DFT results

Q: What does HISS give for the Ni interstitial (Ni_i) in α-aluminum oxide (space group R-3c) (M_tot = 2 μ_B at q = +2, M_tot = 1 μ_B at q = +1) (remark: from an extrapolated curve; such barriers missed their lab check, and real ones can be far lower)?
A: The classical electron capture barrier at charge +2 from the configuration coordinate diagram is 1.32 eV.